Calculated properties

crystal; space group; system; theory; remark; result
Se1 Te2 Zr3; C2/m; -; r2SCAN+D3(BJ); -; formation energy -1.2 eV/atom
H6 I1 Tl1; R-3m; -; HSE06; -; calculated band gap 0.0 eV
Fe11 Si1; Cmmm; NM calculation; AM05; -; density of states within about 0.4 eV of the Fermi level 1.542 states/eV per atom
As2 Cd1 Fr2 Zn1; P-6m2; +1.5% biaxial strain in (0001), no Poisson relaxation; SG4; -; "energy relative to the unstrained cell 4.038 meV/atom; mean in-plane stress, positive in tension 1.395 GPa"
Sn1 Te8 Ti1 Zr2; C2/m; under biaxial strain of +3% in the (001) plane; LDA; -; density of states within about 0.4 eV of the Fermi level 0.494 states/eV per atom
Hg7 S6 Te1; R-3m; -; PBEsol; -; formation energy -0.1 eV/atom
As2 B1 Ga3 N2; Pm; -; PBEsol; -; volume 14 Å³/atom
β-aluminum titanate; -; under biaxial strain of +2.4% in the (001) plane; vdW-DF-C09; -; electron effective mass 2.77 m_e
Ga1 Nb1; Pnma; -; PBEsol; -; volume 16 Å³/atom
Ge2 S1 Se1; Pmn2_1; under biaxial strain of -0.8% in the (010) plane; r2SCAN+rVV10; -; "lattice constant a 3.676 Å; lattice constant b 10.77 Å; lattice constant c 4.449 Å; density 4.832 g/cm³; mean distance to the nearest neighbour 2.478 Å; shortest distance from S to its first shell of neighbours 2.427 Å"
Ag1 Ni2 Sc3; P4/mmm; -; r2SCAN; -; "lattice constant a 3.197 Å; lattice constant c 10.02 Å; density 5.839 g/cm³; mean distance to the nearest neighbour 2.769 Å; shortest distance from Ag to its first shell of neighbours 2.971 Å; longest distance from Ag to its first shell of neighbours 3.447 Å"
HfV3Mo2Ge4; Amm2; -; r2SCAN; -; volume 15 Å³/atom
Cl6 In2 K1 Ti1; R3; uniaxially strained by -3% along [1-100]; PBEsol; -; "density of states within about 0.2 eV of the Fermi level 0.696 states/eV per atom; spin polarisation near the Fermi level 100 %; largest spin moment on one atom 0.869 μB"
Ni7 V1; I4/mmm; -; r2SCAN; -; formation energy -0.1 eV/atom
Cd1 Li1 Yb1; P-6m2; uniaxially strained by -4.5% along [11-20]; r2SCAN; 4f levels left out; calculated band gap 0.0 eV
Co1 Fe1 Mn2; Imm2; -; PBEsol; -; volume 11 Å³/atom